Ru(CO)5(a) → Ru(CO)4(a) + CO(a) on hydrogen-precovered ruthenium (0001) at 10.1 H nm⁻², surface cell area 1.59 nm² by r2SCAN+rVV10//rev-vdW-DF2 (remark: the same calculation in rev-vdW-DF2 missed its lab check on clean surfaces' barriers; the search may have missed a lower arrangement of the layer) => transition-state energy relative to the gas-phase reactant -4.27 eV, ΔΔE_TS (covered − clean, each vs. gas phase) 0.96 eV
hexagonal ScZn2 (space group P63/mmc) by rev-vdW-DF2 (remark: not checked against measurements) => ΔfH at T = 298 K within the harmonic approximation -0.357 eV/atom
gas-phase reaction MoBr4 + HI → MoBr3I + HBr by ωB97M-V//ωB97X-D3(BJ) => transmission coefficient κ (Eckart tunneling, highest TS, 100 °C) 1, transmission coefficient κ (Eckart tunneling, highest TS, 200 °C) 1, transmission coefficient κ (Eckart tunneling, highest TS, 300 °C) 1, transmission coefficient κ (Eckart tunneling, highest TS, 400 °C) 1
body-centered cubic W, tungsten vacancy (V_W) by DFT-PBEsol (remark: this method missed its lab check) => defect relaxation volume -5.7 Å3, slope of the defect formation energy versus biaxial strain in the (110) plane (tensile positive) 135 meV/%, strain derivative of the defect formation energy under uniaxial tension along [100] 52 meV/%
wurtzite AlN (space group P63mc), Zn migration by the vacancy mechanism, path: the lowest for long-range travel within one plane, on Al's site, paired with a vacancy of Al, charge -4 by DFT-HSE06 (remark: the pair may not be bound; not checked against measurements) => E_mig 2.39 eV
cleavage of the Al-O bond in Al(OH)2(H2O)-OSi(OH)3 (a model cluster for Al silicate) by aqueous HF, 3 added explicit waters, c(etchant) = 1 mol/L, via initial addition of the new group to the metal by LC-ωPBE-D3(BJ)/SMD//B3LYP-D4 (remark: this method missed its lab check; the change with temperature is unreliable; the metal has fewer neighbors than in many solids, so may react far more easily than its film; the metal may hold too few waters; ωB97M-V's barriers on metals are below measured ones; forms with a further bridge, which can be much lower, were left out) => log10 of the pseudo-first-order Eyring rate constant per bond in s⁻¹ at 80 °C and 1 mol/L etchant 6.2
hcp Co (space group P63/mmc), zirconium substitutional (Zr_Co) by RPBE (remark: this method missed its lab check) => change in defect formation energy at -1.5% volumetric strain under hydrostatic deformation 183 meV, change in defect formation energy at +1.5% volumetric strain under hydrostatic deformation -179 meV, change in defect formation energy at -2% biaxial strain in the (001) plane 327 meV, change in defect formation energy at +2% biaxial strain in the (001) plane -316 meV, strain-induced shift in formation energy, uniaxial stress along [100], ε = -1% 45 meV, strain-induced shift in formation energy, uniaxial stress along [100], ε = +1% -45 meV
a-HfO2 with a surface OH coverage of 6.7 per nm², reaction O-H* + SiMe(NMe2)3 → O-SiMe(NMe2)2* + HNMe2 (SiMe(NMe2)3 = tris(dimethylamino)(methyl)silane), 1.19 nm² supercell by HSE06-D3(BJ)//r2SCAN+rVV10 (remark: not checked against measurements; one patch of a glass that a learned potential made) => energy of the adsorbed products relative to the separated reactants -1.85 eV, ΔE_rxn (separated reactants → separated products) -1.23 eV, reaction energy from the separated reactants to the separated products, with the surface annealed -1.37 eV, desorption energy of the gaseous by-product 0.61 eV
Al on Ta's site in amorphous Cu50Ta50, mean over sites by RPBE on r2SCAN geometries (remark: not checked against measurements; a learned potential made the glass; only 2 sites gave a value; sites were chosen for an easy hop of the host's atom) => binding energy to a neighboring Ta vacancy (positive = attractive) 0.02 eV, vacancy exchange barrier with a neighboring Ta vacancy 0.27 eV
gaseous MoCpH2, name: (cyclopentadienyl)dihydridomolybdenum by binary-encounter-Bethe (BEB) theory on Hartree-Fock orbitals with an ωB97M-V threshold (remark: not checked against measurements; Hartree-Fock's electronic state may differ from DFT's) => 50 eV total electron ionisation (EI) cross-section 15.5 Å², 70 eV total electron ionisation (EI) cross-section 16.2 Å², 100 eV total electron ionisation (EI) cross-section 15.7 Å², 200 eV total electron ionisation (EI) cross-section 12.4 Å², 500 eV total electron ionisation (EI) cross-section 7.26 Å², 1000 eV total electron ionisation (EI) cross-section 4.40 Å²
single Mo atom on freestanding 1H-NbS2 monolayer with an S divacancy formed by removing the top and bottom S atoms of one column by r2SCAN+rVV10 on rev-vdW-DF2 geometries (remark: not checked against measurements; noisy, as this method makes the sheet falsely magnetic) => ΔE‡ for passage through the sheet, relative to the landing site 2.31 eV
bare W(110) vs. methylated amorphous SiO2 standing in for SiOCH, σ(Si-CH3) = 2.8 nm⁻², σ(OH) = 1.4 nm⁻², initial uptake of bis(ethylcyclopentadienyl)ruthenium after the inhibitor 3-hexyne (100 Pa; a layer with a one-molecule gap in each cell wherever it stays), at 10 Pa precursor by transition-state theory on rev-vdW-DF2//r2SCAN+rVV10 (no better than guessing on published processes) (remark: this method missed its lab check on sticking probabilities; first steps on ideal surfaces, not a film's selectivity; one patch of a glass that a learned potential made; the slab may have a lower form; this approach missed its lab check on selectivity; uptake on SiOCH may be too high; uptake on W(110) may be too low) => log10 of the ratio of the uptake rate on W(110) to that on SiOCH at 250 °C 11.2, log10 of the ratio of the uptake rate on W(110) to that on SiOCH at 350 °C 8.7
SiFI adsorbed on Si-terminated PtSi(011) (axes b < a < c) by rev-vdW-DF2 (remark: this method missed its lab check) => formation energy ΔEf with respect to gaseous HF, SiH4, HI and H2 -2.64 eV
t-Hf0.25Zr0.75O2:Ba (P42/nmc) with 6.25% Ba on the cation sublattice and 3.12% charge-compensating V_O on the O sublattice, unstressed, disorder represented by a single Zr23Hf7Ba2O62 quasirandom cell by DFT-PBEsol (remark: not checked against measurements; the tetragonal cell is distorted, and is tetragonal only on average) => shortest pseudocubic lattice parameter 5.103 angstrom, intermediate pseudocubic lattice constant 5.160 angstrom, longest edge of the pseudocubic cell 5.163 angstrom
Si0.5Ge0.5(100)-(2×1), with one Cl on each dimer atom, etch step (*Ge)GeCl3 + Cl(g) → *Ge• + GeCl4(g) (Cl• breaking the last Ge-Ge back bond; once the site has reacted with 2 Cl2), at a site where one Ge atom starts bonded to Cl at 2.17, Cl at 2.17, Cl at 2.18, Ge at 2.57 Å, 1.22 nm² cell by transition-state theory on r2SCAN+rVV10 (remark: this method missed its lab check on barriers; a lower path may exist; includes the strain of a crowded layer; one random arrangement of the alloy; semilocal DFT tends to lower or remove radicals' barriers) => base-10 logarithm of the forward rate constant in s⁻¹ at 25 °C, with the adsorbed state as the initial state 5.5, base-10 logarithm of the forward rate constant in s⁻¹ at 250 °C, with the adsorbed state as the initial state 8.4, base-10 logarithm of the forward rate constant in s⁻¹ at 600 °C, with the adsorbed state as the initial state 9.9
OH-terminated SiO2(101) (α-cristobalite, single silanols, 4.9 OH nm⁻²), etch step (*O)3SiBr + HCl(g) → (*O)2SiBrCl + *OH (HCl breaking the Si-O back bond), 1.63 nm² surface cell by r2SCAN+rVV10 (remark: charges from the smooth valence density) => net Bader charge on the O atom involved in the reaction at the transition state -1.52 e, net Bader charge on the Si atom involved in the reaction at the transition state 3.03 e, net Bader charge on the Cl atom involved in the reaction at the transition state -0.73 e, net Bader charge on the H atom involved in the reaction at the transition state 0.67 e
amorphous InGaZnO4 (a-InGaZnO4), Zn atom (neighbours O at 1.99, 2.01 and 2.01 Å; nearest metal Zn at 2.65 Å; 1.86 Å from the defect) with the most spin in its sphere at an O vacancy (charge +1; the missing O was bonded to 1 Ga and 3 Zn; nearest metals Zn at 1.8 Å, Zn at 1.9 Å, Zn at 2.6 Å, Ga at 3.0 Å and In at 3.4 Å) by DFT-r2SCAN (remark: not checked against measurements; a learned potential made the glass; the isotropic part lacks core polarization; this form is never the stable one in HSE06) => contact hyperfine coupling to the Zn-67 nucleus 361 MHz, ⁶⁷Zn hyperfine coupling Axx (smallest-magnitude principal value) 351 MHz, intermediate-magnitude principal value of the ⁶⁷Zn hyperfine tensor 352 MHz, ⁶⁷Zn hyperfine tensor eigenvalue of greatest magnitude 380 MHz
aqueous cleavage of the Si-O bond of Si(CH3)(OH)2-OSiH3 (a cluster model of a low-k organosilicate) by HF with acetic acid, 3 additional explicit water molecules, 1 M preassociated etchant, associative pathway by LC-ωPBE-D3(BJ)/SMD//B3LYP-D4 (remark: this method missed its lab check; the change with temperature is unreliable) => log₁₀(k_TST/s⁻¹) per bond (80 °C, [preassociated etchant] = 1 M) 2.1
the reaction CCHCHC(C)CC* → CCHCHC(C)C* + C* on Ir(211) by harmonic transition-state theory on rev-vdW-DF2 (remark: this method missed its lab check on barriers) => log10(kf/s⁻¹) at 200 °C -5.8, log10(kf/s⁻¹) at 300 °C -2.5, log10(kf/s⁻¹) at 400 °C -0.2, log10 of the backward rate constant in site⁻¹ s⁻¹ at 300 °C and unit coverages -4.6
Al-substituted polar orthorhombic HfO2 with Al on 6.25% of cation sites and 1.56% of the O sites vacant to compensate it, in-plane cell vectors of the polar phase's (111) plane scaled by +2% biaxial strain, own orientation of lowest energy, one special quasi-random Hf30Al2O63 cell by r2SCAN+rVV10 (remark: not checked against measurements) => energy difference from the polar Pca2_1 film, E − E_film(Pca2_1) 0.0 meV per formula unit
MoOBr2 adsorbed on Si-terminated tetragonal MoSi2(112) by rev-vdW-DF2 (remark: this method missed its lab check; some starts fell apart, so it may be short-lived) => E_ads (negative if bound) -4.28 eV, formation energy relative to Mo(s), HBr(g), H2O(g) and H2(g) -3.35 eV
reaction Mo(N(CH3)2)4* → Mo(CH3NCH2)(N(CH3)2)3* + H* on Mo(110) precovered with 11.4 H per nm², surface cell area 1.75 nm² by rev-vdW-DF2 => C-H separation at the saddle point for the dissociating bond 1.52 angstrom, ν‡ (magnitude of the imaginary frequency, fixed slab) 713 cm^-1, net atomic Bader charges summed over the adsorbate in the transition state -0.76 e, zero-point energy correction to the forward activation energy -0.17 eV
O vacancy with added NH near the interface of amorphous HfO2 on amorphous In2O3, 0.0 Å deep in a-HfO2, measured from interface 1 by DFT-r2SCAN (remark: one site in one model; the passivant doesn't stay bonded at the defect; its depth differs with its charge; this method missed its lab check) => O–H bond length in charge state +4 0.976 angstrom, harmonic O-H stretching-mode wavenumber (q = +4) 3520 cm^-1, anharmonic ν(O-H), q = +4 3294 cm^-1, O-D stretch frequency in the harmonic approximation, charge state +4 2563 cm^-1, anharmonic O-D stretching frequency, charge state +4 2443 cm^-1
diamond cubic Si (space group Fd-3m), boron-zinc pair (B_Si–Zn_Si), total magnetic moment 0 μB for q = -1 and 1 μB for q = -2 by DFT-HSE06 (remark: the pair isn't bound at some charges) => (2-/-) defect level above the top of the valence band 0.83 eV, (2-/-) defect level below the bottom of the conduction band 0.31 eV
O vacancy in a stack of monoclinic HfO2(010) sandwiched between TiN(001) electrodes, distance to the outermost electrode plane 2.2 Å, interface 2, neighbours: 4 Hf, 1 Ti, sheet density 9.4×10¹³ cm⁻² by DFT-PBEsol (remark: one site in one model) => number of electrons the electrode gains from the defect, from Bader analysis 0.20
amorphous In-Ga oxide (In:Ga = 1:1), O atom (bonded to 2 In and 2 Ga; 3.48 Å from the defect) at interstitial H (charge -1; as a hydroxyl; nearest metals Ga at 2.5 Å, In at 2.6 Å, Ga at 2.8 Å, In at 3.2 Å and In at 3.3 Å) by DFT-r2SCAN (remark: not checked against measurements; a learned potential made the glass; metals trap two of the electrons, and in HSE06 such forms are almost never as stable as charge +1; without the cell's charged background, about 0.2 eV higher per unit of positive charge; with the core hole its sign may differ) => initial-state chemical shift of the O 1s binding energy from its mean in the defect-free film 0.46 eV, initial-state O 1s core-level binding energy shift relative to the same atom in the defect-free structure -0.30 eV
gas-phase AsFCl fragmenting into AsF and atomic chlorine by PBE0-D3(BJ)//ωB97X-D3(BJ) (remark: not checked against measurements) => bond strength (BDE, 0 K) 3.35 eV
V_O + N near the interface of a-SiO2 on a-InGaZnO4 (model 2), 1.2 Å deep in a-InGaZnO4, measured from interface 1 by DFT-HSE06 (remark: one site in one model) => total spin magnetization in charge state +3 2 μB, N–O bond length, the shortest bond of the N atom, in charge state +3 1.227 angstrom, net atomic charge on the N atom from IAO population analysis, charge state +3 -0.33 e, Hirshfeld spin moment of the N atom carrying the most spin, charge state +3 0.90 μB
substrate-free HfO2 film 6 cation layers thick, cut parallel to the (001) plane of the monoclinic P21/c crystal, 2×1 cell, bare, doped with 2 La for Hf and 1 O vacancy per 53 Å² cell, dopants in the second cation layer by PBEsol on r2SCAN+rVV10 geometries (remark: the same calculation in r2SCAN+rVV10 missed its lab check; the doped film is only metastable with the dopants in the middle) => segregation energy, E(La at site) − E(La at slab centre) -0.407 eV per La
gas-phase ion-pair formation e⁻ + CH2tBu → tBu⁺ + CH2⁻ + e⁻, parent molecule: neopentyl radical by CCSD(T)//ωB97X-D3(BJ) (remark: not checked against measurements) => thermochemical reaction threshold ΔE(0 K) 10.23 eV
alpha-Al2O3 (space group R-3c), magnesium-hydrogen pair (Mg_Al–H_i), q = 0 by DFT-r2SCAN (remark: such values missed their lab check) => initial-state chemical shift of the oxygen 1s binding energy for one atom 1.4 Å from the centre of the defect, referenced to the perfect lattice 1.80 eV, initial-state chemical shift of the oxygen 1s binding energy for one atom 1.6 Å from the centre of the defect, referenced to the perfect lattice -0.13 eV, oxygen 1s initial-state core-level shift (CLS) in binding energy with respect to the pristine crystal, for the one atom with the lower value among 2 inequivalent types 2.1 Å from the center of the defect -0.48 eV, O 1s BE shift vs. defect-free bulk in the initial-state approximation (single atom 2.1 Å from the defect centre, higher-valued of 2 environments at this distance) -0.33 eV, initial-state chemical shift of the oxygen 1s binding energy for one atom 2.5 Å from the centre of the defect, referenced to the perfect lattice -0.34 eV, initial-state chemical shift of the oxygen 1s binding energy for one atom 2.6 Å from the centre of the defect, referenced to the perfect lattice 0.06 eV
the reaction NbF5* → NbF4* + F* on Si-terminated NbSi2(10-12) by rev-vdW-DF2 => Nb-F separation at the saddle point for the dissociating bond 2.71 angstrom, ν‡ (magnitude of the imaginary frequency, fixed slab) 59 cm^-1, net atomic Bader charges summed over the adsorbate in the transition state -2.00 e, zero-point energy correction to the forward activation energy -0.01 eV